First-principles data

We ran PBEsol+D3(BJ) on wurtzite AlN in P63mc and found that its hole conductivity effective mass (directional harmonic mean) is 0.682 m₀.